Computed values

free-standing (100) slab of cubic (Fm-3m) HfO$_{2}$ with 6 cation layers, 1 H$_{2}$O adsorbed on each surface per 25 Å² cell by PBEsol on r2SCAN+rVV10 geometries (remark: not checked against measurements; the film left that phase as it relaxed, and what it became depends on the search; sensitive to the arrangement of H) → absolute electrostatic potential energy difference between the vacuum regions on either side of the slab 0.00 eV
Ti$_{2}$N (dititanium nitride) (space group P4$_{2}$/mnm, #136), bound B–vacancy pair, with the vacancy on the N site,, B coordinated by 6 Ti by r²SCAN → lowest of the three local vibrational mode energies of B (host atoms fixed) 66 meV, B vibrational energy ħω (middle of three modes, frozen host lattice) 81 meV, ħω_max of the three B modes (fixed host) 84 meV
the aqueous equilibrium [Au(CH2N5)(H2O)] + CH2N5⁻ ⇌ [Au(CH2N5)2]⁻ + H2O, ligand, in any protonation state: 5-aminotetrazolate by ωB97M-V/SMD//B3LYP-D4 with 12 explicit outer waters plus a DLPNO-CCSD(T) correction found without them (remark: the same calculation in ωB97M-V/SMD missed its lab check; the method's mean absolute error on like measurements is 2.3 log units) → binding constant expressed as log10 K at 25 °C 8.8
non-crystalline Ga-Zn oxide of metal composition Ga:Zn = 1:2, O atom (bonded to 1 Ga and 2 Zn; 2.95 Å from the defect) at an O vacancy (charge 0; the missing O was bonded to 1 Ga and 2 Zn; nearest metals Zn at 1.6 Å, Zn at 1.6 Å, Ga at 1.6 Å, Zn at 3.3 Å and Zn at 3.4 Å) by r²SCAN (remark: such values missed their lab check; a learned potential made the glass; the sign means little, as η is near 1) → ¹⁷O C_Q 4.39 MHz, EFG asymmetry parameter η 0.98